{"compound": "In2GaNAs2", "space_group": "#44", "system": "biaxial ε∥ = +2.4%, (010) plane", "method": "GGA-PBE", "cell volume per atom [A^3/atom]": 23.2}